Calculations on NaU2N3 (space group P63/mmc) with r²SCAN yield a density of 9.88 g/cm³, a signed distance to the hull of all other phases (positive above) of 132 meV/atom and a crystal binding energy relative to isolated atoms of 5.65 eV atom⁻¹. Calculations on N2 Te1 Zr2 (space group C2/c) with r²SCAN yield a density of 5.88 g/cm³, a signed distance to the hull of all other phases (positive above) of -61 meV/atom and a crystal binding energy relative to isolated atoms of 6.29 eV atom⁻¹. With r2SCAN+rVV10, we obtain for Cl1 O3 Sn2 Y1 (space group P4/nmm) a density of 5.62 g/cm³, a signed distance to the hull of all other phases (positive above) of 46 meV/atom and a crystal binding energy relative to isolated atoms of 5.32 eV atom⁻¹. With r2SCAN+rVV10, we obtain for Mo1 S4 Te2 Ti2 (space group P21/m) a density of 4.92 g/cm³, a signed distance to the hull of all other phases (positive above) of 45 meV/atom, a crystal binding energy relative to isolated atoms of 4.78 eV atom⁻¹ and a Fermi-level density of states of 0.21 per eV per atom. With r2SCAN+U, we obtain for Ca8La8MnFe8Ta7O48 (space group P1) a density of 6.61 g/cm³ and a signed distance to the hull of all other phases (positive above) of 10 meV/atom. With GGA-PBEsol, we obtain for C4 Hf6 Sn3 (space group P-6m2) a density of 11.62 g/cm³, a signed distance to the hull of all other phases (positive above) of 15 meV/atom and a Fermi-level density of states of 0.29 per eV per atom. With r²SCAN, we obtain for Ir2 Pr1 Zr2 (space group I4/mmm) a density of 10.39 g/cm³, a signed distance to the hull of all other phases (positive above) of -14 meV/atom and a Fermi-level density of states of 0.67 per eV per atom. Calculations on Mn1 N8 U4 (space group I4/mmm) with r²SCAN yield a density of 11.78 g/cm³, a signed distance to the hull of all other phases (positive above) of 27 meV/atom and a crystal binding energy relative to isolated atoms of 6.34 eV atom⁻¹. With r2SCAN+U+rVV10, we obtain for Cu1 O4 Tc1 (space group P63mc) a density of 4.73 g/cm³ and a signed distance to the hull of all other phases (positive above) of 51 meV/atom. Calculations on As2 Mn23 O50 (space group R-3) with r2SCAN+U+rVV10 yield a density of 3.95 g/cm³ and a signed distance to the hull of all other phases (positive above) of 109 meV/atom. With HSE06, we obtain for NaLa23V7O44(PO4) (space group Pm) a density of 5.70 g/cm³ and a signed distance to the hull of all other phases (positive above) of 69 meV/atom. With r²SCAN, we obtain for Zr16N16H (space group P-6m2) (no spin) a density of 7.19 g/cm³, a crystal binding energy relative to isolated atoms of 7.03 eV atom⁻¹ and a Fermi-level density of states of 0.162 per eV per atom.